DFT results

tetragonal GaRh₄Mg₃ (P4/mmm, tetragonal)
functional: PBEsol
volume per atom: 14.3 Å3/atom